DFT results

1. RbCdCl3 in Pnma: r²SCAN+rVV10 net magnetic moment μ 0.00 μ_B/atom
2. Ho2Ni2Al in Immm, H interstitial defect (H_i): r2SCAN (remark: 4f moments left out) interstitial hydrogen binding energy 0.41 eV, ΔV on adding one H atom 3.6 Å3, Δμ_tot of the cell upon incorporation of a single H atom 0.00 μ_B
3. InGa(BO3)2 in P312: r²SCAN+rVV10 m_h* along the heaviest direction 2.98 m_0, energy separation to the next band at the valence band maximum 0.88 eV, minimum energy separation to the next conduction band for states near the CBM 0.51 eV, minimum energy spacing between the highest and second-highest valence bands near the band edge 0.67 eV
4. WS2 containing 10^20.7 Nb atoms/cm³, grown at 1100 °C and anion richness 0.5 (0 = anion-poor, 1 = anion-rich): VASP (PBEsol with hybrid band edges) log10 of the hole concentration in cm⁻³ 20.70, log10 of the solid solubility limit in atoms/cm³ 20.40
5. BiCl3 in Cmcm, (010) facet, against: GaAs: band alignment (HSE06, as a correction to r²SCAN+rVV10) HSE06 conduction band offset relative to GaAs -0.97 eV, HSE06 valence band offset (hole barrier) from GaAs 3.28 eV, HSE06 limiting barrier height for carriers from GaAs -0.97 eV
6. Li2Ac3Rh7 in P6_3/mmc, (10-12) facet: r2SCAN work function Φ 3.00 eV
7. Si: silicon with 3 Cu added and 1 Si removed, in charge state +1, structure 4a6134: our DFT code (PBEsol) energy relative to the starting structure -1.05 eV
8. CaBe2Ge2-type LaNi2As2: PBE net magnetic moment μ 0.00 μ_B/atom
9. Si5O9Br2 in R3m: r2SCAN net magnetic moment μ 0.00 μ_B/atom
10. LiUTe2 in P-3m1: r²SCAN+rVV10 atomic volume 28.9 Å³ per atom
11. LaSbS in I4/mmm: r²SCAN+rVV10 E_form -1.84 eV/atom
12. NaTh4Ni4 in Pmmn: r²SCAN+rVV10 E_form -0.28 eV/atom
13. Sb-doped Ge(001) with −1.5% applied strain in H ambient (Δμ_H = −0.365 eV): our DFT code (r²SCAN) E_surf 0.788 J/m2, potential for clearing -0.633 eV, distance to the nearest boundary in the phase diagram 0.27 eV, segregation energy ΔE_seg -1.77 eV
14. WSe2 containing 10^20.64 Nb atoms/cm³, grown at 1100 °C and anion richness 0.7 (0 = anion-poor, 1 = anion-rich): HSE06 defect energies with mass action log10 of the hole concentration in cm⁻³ 20.64, supersaturation Δμ -0.266 eV
15. Ba2InO3Cl in P4/nmm: r2SCAN theoretical density 5.80 g/cm^3, energy relative to competing phases -32 meV atom⁻¹, crystal binding energy relative to isolated atoms 4.91 eV/atom
16. AlP on SiGe at +2.2% strain, cation first: our DFT code (PBE) (remark: positive if it keeps its carrier in the second material) valence band offset 1.30 eV, CBO -0.113 eV
17. Ru2B in P6_3/mmc, (0001) facet: learned potential, on a structure that it relaxed and DFT didn't MLIP adsorption energy E_ads of N at the MLIP-relaxed geometry -0.37 eV, MLIP adsorption energy E_ads of O at the MLIP-relaxed geometry 0.14 eV, adsorption energy of N relative to that of O from a machine-learned potential (structures relaxed with the same potential) -0.51 eV
18. MgPtSi in Pnma: r2SCAN atomic volume 16.0 Å³ per atom
19. Ca3Pd4Si4 in I4/mmm: r2SCAN net magnetic moment μ 0.00 μ_B/atom
20. NiOsIr2 in I-4m2: r2SCAN maximum on-site magnetic moment 0.45 μ_B, saturation magnetic polarisation J_s 0.16 T, Fermi-level spin polarization magnitude 17 %, E(lowest non-FM order) − E(FM) 8 meV per magnetic atom
21. BaMgPt in P4/nmm: r2SCAN atomic volume 27.2 Å³ per atom
22. Al-doped 4H-SiC (10^19.7 cm⁻³) grown at 1525 °C with an anion share of 0.8: VASP (PBEsol) log10 of the hole concentration in cm⁻³ 18.98, log10 of the compensating charge density in cm⁻³ 14.8, supersaturation Δμ -0.212 eV
23. As2O3 in R3m: r2SCAN calculated band-gap energy 3.79 eV [experiment: As2O3 (phase not stated): band gap = 4.0 eV]
24. GaSb containing 10^19.3 Zn atoms/cm³, grown at 525 °C and anion richness 0.5 (0 = anion-poor, 1 = anion-rich): HSE (33% exact exchange) with PBEsol spin-orbit shift acceptor level E_A 0.0106 eV